Simulation summary

compound; symmetry; case; functional; magnetization M [μB per atom]
HoCoC; P42/mmc; external pressure of 2.5 GPa; DFT-PBEsol; 1.42